crystal & case & functional & remark & C_Q (e²qQ/h) of ¹¹⁵In [MHz] \\
\hline
amorphous InGaZnO4 of low density (5.24 g/cm³) & In atom (bonded to 6 O; 2.82 Å from the defect) at interstitial H (charge -1; as a hydroxyl; nearest metals Ga at 2.5 Å, In at 2.6 Å, In at 2.8 Å, In at 2.8 Å and In at 3.1 Å) & HSE06 on r2SCAN geometries & such values missed their lab check, which had only other elements; a learned potential made the glass; metals trap two of the electrons, and in HSE06 such forms are almost never as stable as charge +1; the sign means little, as η is near 1 & -260 \\